Simulation summary

Crystal, Space group, System, Method, Remark, Result
LaPtAuSi2, P4/nmm, "(100) surface, 6.5 Å film", HISS+SOC, -, average DOS within approximately ±0.2 eV of the Fermi level 0.388 states/eV per atom
Rh3 Ru1, -, "film with its surfaces parallel to the (100) planes, thickness ~8 Å, Fe replacing the outermost Ru atoms", DFT (PBEsol), -, average DOS within approximately ±0.2 eV of the Fermi level 1.356 states/eV per atom; spin polarisation in the vicinity of the Fermi level -1.82 %; largest local magnetic moment (spin contribution) 3.087 μ_B
monoclinic Au2 La3 Si4, #12, -, v2-sregTM, -, average DOS within approximately ±0.2 eV of the Fermi level 0.500 states/eV per atom
tetragonal Ag8 Ga1, #139, "(110) surface, 12.1 Å thick film", rev-vdW-DF2, -, average DOS within approximately ±0.2 eV of the Fermi level 0.314 states/eV per atom
cubic Cu1 In1 Sn1, #216, "(110) surface, 8.9 Å thick film", DFT (r2SCAN), doubtful, average DOS within approximately ±0.2 eV of the Fermi level 0.294 states/eV per atom
orthorhombic Ru6 Ta1 Ti5, #71, "(001) surface, 13.0 Å thick film", r2SCAN+SOC, -, average DOS within approximately ±0.2 eV of the Fermi level 0.581 states/eV per atom
monoclinic Au3 Si2 Sr1, #12, "(100) surface, 7.3 Å thick film", HISS, -, average DOS within approximately ±0.2 eV of the Fermi level 0.310 states/eV per atom
9R Cu, -, "(10-11) surface, 10.8 Å thick film", WC, -, average DOS within approximately ±0.2 eV of the Fermi level 0.302 states/eV per atom
tetragonal Au4 Pt1, #87, "(101) surface, 10.3 Å thick film", r2SCAN+SOC, -, average DOS within approximately ±0.2 eV of the Fermi level 0.345 states/eV per atom
tetragonal C2 Co1 Sc1, #129, -, MS-B86bl, -, average DOS within approximately ±0.2 eV of the Fermi level 0.147 states/eV per atom
trigonal Co2 Si3, #164, "(0001) surface, 9.3 Å thick film", DFT (PBEsol), "doubtful: a missing or small moment may come from starting with too little spin, or none", average DOS within approximately ±0.2 eV of the Fermi level 0.687 states/eV per atom
monoclinic Au2 Pd6 Pt1, #12, "(001) surface, 15.8 Å thick film", SCAN+rVV10, -, average DOS within approximately ±0.2 eV of the Fermi level 1.556 states/eV per atom
rhombohedral Ni3 Pt1 Sc4, #166, -, hybrid DFT (HSE06), -, average DOS within approximately ±0.2 eV of the Fermi level 0.526 states/eV per atom
LaNi2GeN, Cmcm, -, hybrid DFT (HSE06), -, average DOS within approximately ±0.2 eV of the Fermi level 0.332 states/eV per atom
Zr3RuRh2, P-3m1, "(10-10) surface, 8.0 Å film", DFT (PBEsol), -, average DOS within approximately ±0.2 eV of the Fermi level 0.717 states/eV per atom
tetragonal Ag1 Ba1 Sn1, #129, "(100) surface, 4.9 Å thick film", BEEF-vdW, doubtful, average DOS within approximately ±0.2 eV of the Fermi level 0.609 states/eV per atom